Calculated properties

SnGeS4 in P2/m | r²SCAN+D3(BJ) | electron effective mass m* 0.50 m_0
Al2B4P5N in C222 | r²SCAN+rVV10 (remark: doubtful) | electron effective mass m* 0.35 m_0
SnCa2ZnHf4O12 in Immm | GGA-PBE | electron effective mass m* 0.73 m_0
Al4PAs2Sb in P3m1 | GGA-PBE | electron effective mass m* 0.17 m_0
InGaTe5 in I-4 | GGA-PBEsol (remark: doubtful) | electron effective mass m* 0.18 m_0
Sn2SSe3 in Pc, sheet, 1 layer | rev-vdW-DF2 (remark: doubtful) | electron effective mass m* 0.34 m_0
Hf3Se5S in P31m | revPBE | electron effective mass m* 0.44 m_0
InGa3AlP4As in Cm | r²SCAN (remark: doubtful) | electron effective mass m* 0.32 m_0
La3LuO6 in Cm | GGA-PBE | electron effective mass m* 2.37 m_0
SnSSe in Cm, two-dimensional structure, 2L | PBE+D3(BJ) | electron effective mass m* 0.34 m_0
Bi3SbTe6 in Cm, two-dimensional structure, 2L | DFT-LDA | electron effective mass m* 0.08 m_0
BiSbTe3 in P21/m, two-dimensional structure, 1L nanosheet | PBE+D3(BJ) | electron effective mass m* 0.10 m_0
InGa3AlPAs4 in Cm | GGA-PBEsol | electron effective mass m* 0.05 m_0
ZrGe2Si3O12 in P1 | GGA-PBEsol | electron effective mass m* 0.61 m_0
Al2TaNbO8 in Cm | RPBE | electron effective mass m* 1.50 m_0
Cd3HgS2Se2 in Cm | PBE+D3 | electron effective mass m* 0.04 m_0
HfSn3C4 in P-43m | GLLB-SC | electron effective mass m* 0.39 m_0
HgZnSnSe4 in I-4 | GGA-PBEsol | electron effective mass m* 0.09 m_0
Be4La2YScO10 in P1 | GGA-PBEsol (remark: doubtful) | electron effective mass m* 2.50 m_0
YAl3P4 in Cm | GGA-PBE | electron effective mass m* 0.61 m_0
SnC3Si8 in Cm | GGA-PBE | electron effective mass m* 0.30 m_0
Cs3CuO in P63/mmc | GGA-PBEsol | electron effective mass m* 0.53 m_0
BiInSe3 in R3m, two-dimensional structure, 3L | GLLB-SC | electron effective mass m* 0.38 m_0
HfZrO4 in I41/a | GGA-PBE | electron effective mass m* 0.86 m_0